Simulation summary

MoSSe, nanosheet, +0.75% in-plane uniaxial strain perpendicular to the shortest lattice vector; Stillinger-Weber (force field); strain energy per atom 0.500 meV atom⁻¹; in-plane uniaxial stress (+ tensile, − compressive) 0.717 N/m
monoclinic TaNb$_2$VO$_{10}$ (Pm), +1.5% [100] uniaxial strain, lateral dimensions fixed; r2SCAN+D3(BJ); strain energy per atom 1.353 meV atom⁻¹; uniaxial stress σ (positive in tension) 2.911 GPa
hexagonal Mg$_2$ZnO$_3$ (P$\bar{6}$m2), +2.4% [1$\bar{1}$00] uniaxial strain, lateral dimensions fixed; DFT-PBEsol; strain energy per atom 3.721 meV atom⁻¹; uniaxial stress σ (positive in tension) 4.165 GPa
trigonal ordered MoS$_{1.25}$Se$_{0.75}$ (P3m1), under biaxial strain of -1% in the (0001) plane; r2SCAN+D3(BJ); strain energy per atom 3.179 meV atom⁻¹; average of the two in-plane principal stresses (tension taken as positive) -2.752 GPa
TaNbCo4 (P-6m2), +1.6% biaxial strain in the (0001) plane, other dimensions held; PET-OMat-S (machine-learned potential); strain energy per atom 9.658 meV atom⁻¹; average of the two in-plane principal stresses (tension taken as positive) 7.373 GPa
rhombohedral ordered Hf$_{0.6}$Zr$_{0.4}$N (R$\bar{3}$m), under biaxial strain of -1% in the (0001) plane; MACE-MPA-0 (machine-learned potential); strain energy per atom 3.156 meV atom⁻¹; average of the two in-plane principal stresses (tension taken as positive) -4.303 GPa
orthorhombic TiMo (Cmmm), uniaxially strained by +1% along [010]; EAM (force field) (remark: doubtful: it relaxed to a cell whose proportions differ from the given one's by over 8%); strain energy per atom 1.125 meV atom⁻¹; uniaxial stress σ (positive in tension) 2.182 GPa
hexagonal ordered W$_{0.5}$Mo$_{0.5}$S$_2$ (P$\bar{6}$m2), uniaxially strained by +1% along [1$\bar{1}$00]; PBE+D3(BJ); strain energy per atom 1.103 meV atom⁻¹; uniaxial stress σ (positive in tension) 2.203 GPa
Th2S3-type Ti$_2$O$_3$, under biaxial strain of +2% in the (001) plane; GFN1-xTB (tight binding); strain energy per atom 6.915 meV atom⁻¹; average of the two in-plane principal stresses (tension taken as positive) 5.924 GPa
NaNCO (R3m), +2.4% uniaxial strain along [0001], other dimensions held; DFT-PBE; strain energy per atom 1.824 meV atom⁻¹; uniaxial stress σ (positive in tension) 1.953 GPa
orthorhombic MgGa$_2$GeN$_4$ (Pmm2), under biaxial strain of -2% in the (001) plane; DFT-PBEsol; strain energy per atom 6.821 meV atom⁻¹; average of the two in-plane principal stresses (tension taken as positive) -4.728 GPa
zinc-blende GaAs (F$\bar{4}$3m), uniaxially strained by +2% along [111]; vdW-DF-cx; strain energy per atom 3.605 meV atom⁻¹; uniaxial stress σ (positive in tension) 2.375 GPa
Ba2InSbSe5 (Cmc21), +0.75% uniaxial strain along [001]; DFT-PBEsol; strain energy per atom 0.162 meV atom⁻¹; uniaxial stress σ (positive in tension) 0.263 GPa
high quartz (SiO$_2$), under biaxial strain of -1.5% in the (10$\bar{1}$0) plane; MACE-MPA-0 (machine-learned potential); strain energy per atom 4.242 meV atom⁻¹; average of the two in-plane principal stresses (tension taken as positive) -3.241 GPa
B2 W$_{0.5}$Mo$_{0.5}$, +1.5% biaxial strain in (001), no Poisson relaxation; EAM (force field); strain energy per atom 15.34 meV atom⁻¹; average of the two in-plane principal stresses (tension taken as positive) 10.12 GPa
YAlN2 (P3m1), -2.4% biaxial strain in the (0001) plane, other dimensions held; PET-OMAD-S (machine-learned potential); strain energy per atom 15.74 meV atom⁻¹; average of the two in-plane principal stresses (tension taken as positive) -7.904 GPa
tetragonal ordered In$_{0.5}$Al$_{0.5}$P$_{0.5}$Sb$_{0.5}$ (P$\bar{4}$m2), uniaxially strained by -3% along [100]; SevenNet-l3i5 (machine-learned potential); strain energy per atom 5.226 meV atom⁻¹; uniaxial stress σ (positive in tension) -1.999 GPa
tetragonal KLaSn$_2$O$_6$ (P4/mmm), +2% [001] uniaxial strain, lateral dimensions fixed; CHGNet 0.3.0+D3(BJ) (machine-learned potential); strain energy per atom 4.055 meV atom⁻¹; uniaxial stress σ (positive in tension) 4.638 GPa
orthorhombic RuV$_2$WO$_{10}$ (Pmn2$_1$), +3% biaxial strain in (001), no Poisson relaxation; DFT-PBE; strain energy per atom 17.36 meV atom⁻¹; average of the two in-plane principal stresses (tension taken as positive) 5.289 GPa
trigonal CSi$_3$ (P3m1), +2.4% biaxial strain in (0001), no Poisson relaxation; GFN1-xTB (tight binding); strain energy per atom 13.57 meV atom⁻¹; average of the two in-plane principal stresses (tension taken as positive) 5.485 GPa
monoclinic GaAl$_2$BP$_4$ (Pm), under biaxial strain of -2% in the (001) plane; DFT-PBE; strain energy per atom 7.666 meV atom⁻¹; average of the two in-plane principal stresses (tension taken as positive) -3.372 GPa
rhombohedral CdNiO$_2$ (R$\bar{3}$m), +2.4% biaxial strain in (0001), no Poisson relaxation; PET-OMat-S (machine-learned potential); strain energy per atom 13.75 meV atom⁻¹; average of the two in-plane principal stresses (tension taken as positive) 7.450 GPa
2H-AlN, -2.4% biaxial strain in (10$\bar{1}$0), no Poisson relaxation; MEAM (force field); strain energy per atom 20.47 meV atom⁻¹; average of the two in-plane principal stresses (tension taken as positive) -13.78 GPa
tetragonal ordered HgS$_{0.75}$Te$_{0.25}$ (I$\bar{4}$2m), under biaxial strain of +1.2% in the (001) plane; DFT-PBEsol; strain energy per atom 0.916 meV atom⁻¹; average of the two in-plane principal stresses (tension taken as positive) 0.463 GPa
hexagonal YGa$_2$ (P6/mmm), uniaxially strained by -1.5% along [0001]; MACE-MPA-0 (machine-learned potential); strain energy per atom 0.801 meV atom⁻¹; uniaxial stress σ (positive in tension) -0.773 GPa
hexagonal TiMoS$_4$ (P$\bar{6}$m2), +3% biaxial strain in (0001), no Poisson relaxation; r2SCAN+D3(BJ); strain energy per atom 24.30 meV atom⁻¹; average of the two in-plane principal stresses (tension taken as positive) 6.884 GPa
rhombohedral Sn$_3$PtS$_8$ (R$\bar{3}$m), under biaxial strain of -0.8% in the (0001) plane; DFT-PBE; strain energy per atom 1.027 meV atom⁻¹; average of the two in-plane principal stresses (tension taken as positive) -0.719 GPa
LiH (Fm-3m), -3% uniaxial strain along [110]; DFT (LDA); strain energy per atom 2.542 meV atom⁻¹; uniaxial stress σ (positive in tension) -3.659 GPa
Nb2O5 (Pmm2), -0.8% biaxial strain in the (010) plane; DFT-PBEsol; strain energy per atom 2.590 meV atom⁻¹; average of the two in-plane principal stresses (tension taken as positive) -3.871 GPa
cubic K$_2$PtBr$_6$ (Fm$\bar{3}$m), [110]–[001] shear strain: +1.2%; DFT-PBE; strain energy per atom 0.099 meV atom⁻¹; shear component of the stress tensor 0.077 GPa
rhombohedral ZnIn$_5$ (R32), under biaxial strain of +1% in the (0001) plane; DFT-r2SCAN (remark: doubtful); strain energy per atom 0.735 meV atom⁻¹
tetragonal ZrO$_2$, uniaxially strained by -1.6% along [100]; rigid-ion Morse (force field) (remark: doubtful); strain energy per atom 3.112 meV atom⁻¹; uniaxial stress σ (positive in tension) -5.715 GPa